Calculated properties

When layered perovskite Sr4Ti3O10 (Ruddlesden-Popper type) with Ba occupying 4 of the Sr sites in every 2 formula units (lowest arrangement found, stress-free, space group I4/mmm, the ideal Ruddlesden-Popper cell's axes a ≤ b, single domain at 0 K and fixed strain) is calculated with LDA (remark: the same calculation in r2SCAN+rVV10 missed its lab check; a very soft mode makes the permittivity uncertain along one axis; functionals disagree over twofold along one direction; functionals disagree on whether it's polar), the minimum principal static relative permittivity is 41.4, the intermediate principal value of the static permittivity tensor is 660 and the largest eigenvalue of the static dielectric tensor is 660.